{"formula": "slab of Si(100)-(2×1) with each dimer atom capped by one H and 6.8 caps per nm² subsequently exchanged for F", "case": "recoil ejection of SiF from the surface, kick along the outward normal to the group SiF as a whole, which has 3 Si-Si bonds to the surface and whose Si lies 1.51 Å below the highest atom, 1.18 nm² cell at 0 K", "xc": "r2SCAN molecular dynamics", "remark": "not checked against measurements", "estimated outward kinetic energy Ek retained by SiF after ejection by a recoil of 8.461 eV [eV]": 0.31, "estimated outward kinetic energy Ek retained by SiF after ejection by a recoil of 9.091 eV [eV]": 1.13}